DFT results

crystal, symmetry, theory, L* value, a*, b* value, chroma (C*ab)
Nb2Pd8Ge, Immm, r²SCAN, 81, -1, 0.00, 1
LaW2B6, Immm, r²SCAN, 76, 0.00, 5, 5
Zn2Mg7Sr3, R-3m, r²SCAN, 87, 1, 6, 6
In5RuLa, P4/mmm, r²SCAN, 80, -1, -2, 2
Al9Ni3Si, P63/mmc, r²SCAN, 89, 0.00, 2, 2
PtPd4Mn, Cmmm, r²SCAN, 83, 4, 0.00, 4
Mg8Au2Ga, Immm, r²SCAN, 88, -2, -2, 2
AlY4Si4, C2/m, r²SCAN, 75, -1, 2, 2
Co23Zr6, Fm-3m, r²SCAN, 81, -1, 0.00, 1
GaZn5Ir2, Immm, r²SCAN, 75, 1, 5, 5
Ru2CoV3, P4/mmm, r²SCAN, 84, -1, 1, 1
AlCo4, I4/m, r²SCAN, 80, 2, 1, 2
UMoC2, Pnma, r²SCAN, 75, 2, 1, 2
Ga6RuLa2, Fm-3m, r²SCAN, 76, 4, -4, 5
PaHSeCl, R3m, r2SCAN+rVV10, 54, 0.00, -8, 8
Ca2PtGe, Amm2, r²SCAN, 75, -3, 14, 14
Ru2YSiP, I4mm, r²SCAN, 72, -1, 6, 6
Pt2Pd2La3Ge4, Immm, r²SCAN, 68, 3, 0.00, 3
Sr2Ni3Si2, Pmma, r²SCAN, 76, 2, 3, 4
V5Mo4Ru, P4/mmm, r²SCAN, 82, 0.00, 1, 1
Zn5Pt2Ba, Immm, r²SCAN, 86, -4, 12, 12
WAlB4, Immm, r²SCAN, 70, 2, -1, 2
Zn4PdHf, P6/mmm, r²SCAN, 77, -3, 7, 8
Pd3Sc2Ca, P4/mmm, r²SCAN, 75, 5, 12, 13
SnZn4Au3Sr2, P-4m2, r²SCAN, 87, -3, 1, 3
Sc6MgRh5, Immm, r²SCAN, 71, 5, 10, 11
NbTiSb, Pnma, r²SCAN, 78, 1, 2, 2
NbLa2BaN4, Cmcm, r²SCAN, 50, -5, -12, 13
In5Pd6Zr, Immm, r²SCAN, 79, -2, 7, 8
AlWHf2, P4/mmm, r²SCAN, 75, 1, -2, 2
Mn2Ge, P-62m, r²SCAN, 79, 2, 5, 6
Li4CaIn8, I4/mmm, r²SCAN, 88, 2, -1, 2